1. tetragonal MnCoGa (110) (space group I4mm), 8.3 Å film: DFT-PBEsol surface energy per unit area 1.50 J m⁻²
2. monoclinic Sb₆S₂Te₇ (space group C2/m), P-on-Te substitution (site 2 of 4), 1 in 21: DFT-HSE06 (remark: doubtful: the cells may differ in a second way, such as a distortion that only some of them made, so their differences needn't come from the stated change) energy of substitution 1.11 eV
3. Ag3InSn2 (space group Cmcm), (010) surface, 4.3 Å film: DFT (LDA) electron work function 4.35 eV
4. rhombohedral Pd₂Te₃ (10-10) (space group R-3), 8.1 Å film: DFT-PBEsol surface energy per unit area 0.59 J m⁻²
5. tetragonal HoMn₂Si₂ (space group I4/mmm): DFT-PBEsol N(E) within ~0.2 eV of E_F 1.284 states/eV per atom, degree of spin polarisation around E_F -63.00 %, maximum local spin moment 3.681 Bohr magnetons
6. orthorhombic La₅NiTe₂ (100) (space group Pbam), 12.1 Å film: HISS (remark: doubtful: it includes the strain energy of another functional's geometry) surface energy per unit area 0.61 J m⁻²
7. triclinic HfZrVTe₂Se₄ (space group P1): HSE06+D3(BJ) (remark: doubtful: it includes the strain energy of another functional's geometry) ΔH_f -1.10 eV per atom
8. tetragonal Y₂Ni₄Ge₃Si (space group P-4m2), Pt-on-Ni substitution (site 2 of 3), 1 in 16: DFT-r2SCAN N(E) within ~0.4 eV of E_F 0.494 states/eV per atom
9. Co₅Pt₄, (110) thin film, about 11 Å thick ({100} on the underlying cubic axes), with Fe for the outermost Co: DFT-r2SCAN net spin moment 1.40 Bohr magnetons per atom
10. CoAuCu4Sn6 (space group P-3m1), (10-10) surface, 7.1 Å film: DFT-HSE06 N(E) within ~0.2 eV of E_F 0.480 states/eV per atom
11. triclinic GaAl₂As₂Sb (space group P1), neutral Al vacancy (site 3 of 4), 48-atom cell, from the pure elements: DFT-r2SCAN (remark: doubtful) formation energy E_f 3.50 eV
12. PuCu2Si2 (space group I4/mmm), (100) surface, 7.9 Å film: WC (remark: not the ground state) net spin moment 1.08 Bohr magnetons per atom
13. Mg3BN3 (space group P63/m), (0001) surface, 4.5 Å film: DFT-HSE06 ionization potential (IP) 5.46 eV
14. orthorhombic Hf₆Co₄Cu₅Au (space group Amm2): PET-OMat-S (machine-learned potential) volume 15.7 Å3/atom
15. rhombohedral Li₇NbO₆ (space group R3), neutral Li vacancy (site 3 of 3), 28-atom cell, from the pure elements: DFT (LDA) (remark: doubtful: it includes the strain energy of another functional's geometry) formation energy E_f 4.61 eV
16. BaSF (space group C2/m): DFT (LDA) (remark: doubtful: it includes the strain energy of another functional's geometry) ΔH_f -2.83 eV per atom
17. monoclinic FePd₂Ni₆ (001) (space group C2/m), 10.8 Å film: HISS (remark: doubtful: it includes the strain energy of another functional's geometry) surface energy per unit area 1.07 J m⁻²
18. rhombohedral La₆Ir₂PtNi (space group R3), Cu-on-Pt substitution, 1 in 4: DFT-PBEsol N(E) within ~0.4 eV of E_F 0.783 states/eV per atom
19. Ti₂Pt₂In, (100) thin film, about 7 Å thick (on the ordered crystal's own axes), with Au for the outermost Pt: DFT-r2SCAN N(E) within ~0.2 eV of E_F 1.088 states/eV per atom
20. rhombohedral TiSi₅C₆ (space group R3), In-on-Ti substitution, 1 in 4: DFT-PBEsol total spin moment m_s of the cell 0.966 Bohr magnetons, maximum local spin moment 0.171 Bohr magnetons
21. YNbSi (space group P4/nmm), (100) surface, 5.9 Å film: DFT (LDA) N(E) within ~0.2 eV of E_F 1.178 states/eV per atom
22. tetragonal TiRu₃Al₂ (space group P4/mmm): DFT-r2SCAN N(E) within ~0.2 eV of E_F 0.637 states/eV per atom
23. Pt5SnSb (space group P4/mmm), neutral Sb vacancy, 28-atom cell: DFT-r2SCAN mean outward displacement of first-shell atoms from the defect site -0.070 Å, greatest distance moved by any host atom 0.070 Å
24. MgSc₂Au₄In, (11-20) thin film, about 12 Å thick ({110} on the underlying cubic axes): DFT-HSE06 N(E) within ~0.2 eV of E_F 0.405 states/eV per atom
25. rhombohedral RhTeS₂ (11-20) (space group R-3m), 5.3 Å film: r²SCAN+D3(BJ)-ATM+SOC N(E) within ~0.2 eV of E_F 0.549 states/eV per atom
26. hexagonal Mn₂Co₂SiGe (11-20) (space group P-6m2), 7.9 Å film: DFT-PBEsol surface energy per unit area 2.16 J m⁻²
27. monoclinic Sn₄Ge₂S₃Te₃ (space group Pm), As-on-Te substitution (next to 6 Sn), 1 in 6: MACE-MPA-0 (machine-learned potential) energy of substitution 0.66 eV
28. In3GaSe4 (space group Pm), sheet, 1 layer: SevenNet-0+D3(BJ) (machine-learned potential) ΔH_f -0.45 eV per atom
29. rhombohedral La₄Ti₃O₁₂ (space group R-3), P-on-O substitution (4-fold site), 1 in 24: DFT-HSE06 lattice parameter a 5.596 Å, cell length c 27.87 Å, d_avg (doped site to nearest atom) 2.608 Å, lattice volume change on a per-atom basis 7.574 %
30. hexagonal Be₂Hf (space group P6/mmm), neutral Hf vacancy, 36-atom cell, Hf-rich: DFT-r2SCAN formation energy E_f 4.84 eV
31. Ag2CdGeS4 (space group Pmn21), W substituting for Ag, 1 in 8: r²SCAN+rVV10 (remark: doubtful: it includes the strain energy of another functional's geometry) energy of substitution 3.07 eV
32. Ni4CuAl3 (space group P4/mmm), (110) surface, 4.1 Å film: DFT-r2SCAN electron work function 4.67 eV